Simulation summary

formula  case  functional  remark  result
Sb_6/W₂N(001), tetragonal β-Mo₂N prototype, unterminated  lowest form found, unreacted with the surface  RPBE  the same calculation in r2SCAN+rVV10 missed its lab check; the surface is metastable, as it has a lower form  energy gain per atom on clustering of isolated adatoms (positive if clustering is favourable) -0.57 eV; energy cost of splitting off one atom as an isolated adatom -0.50 eV; average binding energy per atom of the supported cluster, free-atom reference (positive = bound) 3.62 eV; fragmentation energy, N → 4 + 2 atoms, both fragments adsorbed 1.19 eV; fragmentation energy, N → 3 + 3 atoms, both fragments adsorbed 1.11 eV
Ru_2/F:Si(100)-(2×1), each dimer atom singly F-capped  lowest form found, including any reaction with the surface  HSE06+D3(BJ)//r2SCAN+rVV10  the same calculation in r2SCAN+rVV10 missed its lab check; an atom lies within the surface; it reacts with the surface, and a lower structure may well be missing; the program warned about an electronic state  energy gain per atom on clustering of isolated adatoms (positive if clustering is favourable) 0.32 eV; average binding energy per atom of the supported cluster, free-atom reference (positive = bound) 4.70 eV
Ag3 cluster adsorbed on clean GaAs(110)  lowest form found, unreacted with the surface  GGA-PBEsol  the same calculation in r2SCAN+rVV10 missed its lab check  energy gain per atom on clustering of isolated adatoms (positive if clustering is favourable) 0.46 eV; energy cost of splitting off one atom as an isolated adatom 0.48 eV; E_form per atom (vs. bulk metal) 0.74 eV; average binding energy per atom of the supported cluster, free-atom reference (positive = bound) 2.34 eV
Cu(111)-supported Al3 cluster  lowest form found, unreacted with the surface  GGA-PBEsol  the same calculation in r2SCAN+rVV10 missed its lab check  energy gain per atom on clustering of isolated adatoms (positive if clustering is favourable) 0.27 eV; energy cost of splitting off one atom as an isolated adatom 0.49 eV; E_form per atom (vs. bulk metal) 0.16 eV; average binding energy per atom of the supported cluster, free-atom reference (positive = bound) 3.65 eV
Ni_5 on the α-cristobalite SiO₂(101) surface, surface F concentration 4.9 nm⁻²  lowest form found, unreacted with the surface  GGA-PBEsol  the same calculation in r2SCAN+rVV10 missed its lab check; an atom lies within the surface; includes the cost of raising sunken adatoms to the surface; a lower flat form between the capping groups may have been missed; the program warned about an electronic state; a cluster changed between flat and heaped in this method  energy gain per atom on clustering of isolated adatoms (positive if clustering is favourable) 1.35 eV; energy cost of splitting off one atom as an isolated adatom 1.89 eV
a 5-atom Mo cluster on TiN(111), with a full layer of O in the places of the next N, and H on one O in three  lowest form found, unreacted with the surface  r2SCAN+rVV10  this method missed its lab check; rests on an intact structure that is metastable against reacting with the surface; an idealized termination  energy gain per atom on clustering of isolated adatoms (positive if clustering is favourable) 1.86 eV; energy cost of splitting off one atom as an isolated adatom 2.84 eV; E_form per atom (vs. bulk metal) 2.88 eV; average binding energy per atom of the supported cluster, free-atom reference (positive = bound) 3.11 eV; fragmentation energy, N → 3 + 2 atoms, both fragments adsorbed 3.47 eV
Au_2 on one layer of hexagonal BN (h-BN)  lowest form found, unreacted with the surface  rev-vdW-DF2  the same calculation in r2SCAN+rVV10 missed its lab check  energy gain per atom on clustering of isolated adatoms (positive if clustering is favourable) 1.28 eV; energy cost of splitting off one atom as an isolated adatom 2.55 eV; E_form per atom (vs. bulk metal) 1.71 eV; average binding energy per atom of the supported cluster, free-atom reference (positive = bound) 1.66 eV
Ir(111)-supported Pt2 cluster  lowest form found, unreacted with the surface  RPBE  the same calculation in r2SCAN+rVV10 missed its lab check  energy gain per atom on clustering of isolated adatoms (positive if clustering is favourable) 0.10 eV; energy cost of splitting off one atom as an isolated adatom 0.20 eV; E_form per atom (vs. bulk metal) 0.51 eV; average binding energy per atom of the supported cluster, free-atom reference (positive = bound) 4.32 eV
Ag_n (n = 4) on O-precovered Ru(0001) (¼ ML O in hcp hollows, 2×2 periodicity)  lowest form found, unreacted with the surface  RPBE  the same calculation in r2SCAN+rVV10 missed its lab check  energy gain per atom on clustering of isolated adatoms (positive if clustering is favourable) 0.06 eV; energy cost of splitting off one atom as an isolated adatom 0.04 eV; E_form per atom (vs. bulk metal) 0.27 eV; average binding energy per atom of the supported cluster, free-atom reference (positive = bound) 1.74 eV; fragmentation energy, N → 2 + 2 atoms, both fragments adsorbed 0.24 eV
a 6-atom Ir cluster on monolayer MoS2  lowest form found, unreacted with the surface  rev-vdW-DF2  the same calculation in r2SCAN+rVV10 missed its lab check  energy gain per atom on clustering of isolated adatoms (positive if clustering is favourable) 1.64 eV; E_form per atom (vs. bulk metal) 2.62 eV; average binding energy per atom of the supported cluster, free-atom reference (positive = bound) 5.09 eV
Ni4 cluster adsorbed on clean GaN(101̄0)  lowest form found, unreacted with the surface  r2SCAN+rVV10  this method missed its lab check  energy gain per atom on clustering of isolated adatoms (positive if clustering is favourable) 0.83 eV; energy cost of splitting off one atom as an isolated adatom 1.11 eV; E_form per atom (vs. bulk metal) 1.23 eV; average binding energy per atom of the supported cluster, free-atom reference (positive = bound) 3.61 eV; fragmentation energy, N → 2 + 2 atoms, both fragments adsorbed 0.63 eV
adsorbed manganese cluster of 6 atoms on clean distorted cubic TaN(100)  lowest form found, unreacted with the surface  r2SCAN+rVV10  this method missed its lab check; a larger cell may hold a lower, longer shape; rests on an intact structure that is metastable against reacting with the surface; the slab's magnetism may be an artefact; a soft, vacancy-free slab, unlike the real crystal  energy gain per atom on clustering of isolated adatoms (positive if clustering is favourable) 0.76 eV; energy cost of splitting off one atom as an isolated adatom 1.17 eV; average binding energy per atom of the supported cluster, free-atom reference (positive = bound) 2.88 eV; fragmentation energy, N → 4 + 2 atoms, both fragments adsorbed 1.25 eV; fragmentation energy, N → 3 + 3 atoms, both fragments adsorbed 0.98 eV